First-principles data

Compound, Symmetry, Theory, Remark, Result
rhombohedral Tl₃(SeO₄)₂, No. 166, r2SCAN+rVV10, -, ΔH_f -0.87 eV per atom
rhombohedral Y₆NbO₁₂, No. 148, r²SCAN, -, single-crystal elastic constant C15 3.6 GPa
HgCd(SeCN)4, I-4, r²SCAN, -, single-crystal elastic constant C11 22.2 GPa; single-crystal elastic constant C12 7.6 GPa; single-crystal elastic constant C13 6.3 GPa; single-crystal elastic constant C33 6.1 GPa; single-crystal elastic constant C44 4.2 GPa; single-crystal elastic constant C66 2.0 GPa
monoclinic La₄Sn₂O, No. 11, r²SCAN, "metallic, and in good metals electrons carry most of the heat", K/μ 2.13; longitudinal acoustic velocity 3.53 km s⁻¹; transverse sound velocity 1.90 km s⁻¹; Debye sound velocity v_D 2.12 km s⁻¹; T_Debye 202 K; theoretical minimum κ_L 0.42 W/(m·K)